DFT results

Ta4CoW5 (P4/mmm) / r2SCAN / average volume per atom 16.2 A^3/atom
Ga1 H1 Si1 Sr1 (P3m1), under biaxial strain of +2.4% in the (10-10) plane / PET-MAD-S 1.6+D3(BJ) (machine-learned potential) / lowest zone-centre optic mode frequency (negative when imaginary) 121.3 cm^-1
In1 Sb3 Te6 (R-3m), 0% unlike-species pairs, R-3m ordering / MACE-MPA-0 (machine-learned potential) (remark: doubtful: it includes the strain energy of another functional's geometry) / total energy with respect to the R3m-ordered phase 1.044 meV per atom
Ca1 Na1 Nb1 O6 Pb1 (F-43m), at the lattice parameters of NaSrPbNbO6 / HSE06+BSE / n(589 nm) with excitonic effects 2.249
Hf1 O8 Ti1 Zr2 (C2) / r2SCAN+D3(BJ) / average volume per atom 13.3 A^3/atom
As1 B4 P3 (P3m1) / WC / electron effective mass 0.34 mₑ
wurtzite-stannite copper zinc silicon selenide, under biaxial strain of +1% in the (010) plane / HSE06 / calculated energy band gap 1.66 eV; vs observed: unstrained Cu2ZnSiSe4 (wurtz-stannite, Pmn21): band gap 2.15 eV (indirect, E perpendicular to c, extrapolated to 0 K)
CoP2O6 (P-31m) / SevenNet-l3i5 (machine-learned potential) (remark: not the ground state) / C44 31.59 GPa / νH 0.301 / aggregate compressional wave velocity VP 7.500 km/s / transverse acoustic velocity vT in polycrystalline form 4.002 km/s / θD from the mean sound velocity 648.1 K